FeCr$_7$N$_{16}$ (P-6m2, No. 187) was studied in r2SCAN, where its volume equals 7.8 Å³/atom.